DFT results

AlNbMn (space group P6_3/mmc, #194) was studied in HSEsol, where its magnetic moment equals 0.9 μB per atom. Within hybrid DFT (HSE06), Fe2BiSbO8 (space group Immm) (+2.4% uniaxial strain along [100]) is found to have a lowest optical phonon frequency at Γ (imaginary shown as negative) of 80.63 cm-1. Within mBEEF, GaFe8 (space group I4/mmm, #139) is found to have a magnetic moment of 2.3 μB per atom. Ba4P2O (space group Cmce) (-0.5% biaxial strain in the (001) plane) was studied in optB88-vdW, where its atomic volume equals 32 Å3/atom.